ScCdAgSe3 (space group Cm) | HSE12 | calculated E_g^dir: 2.526 eV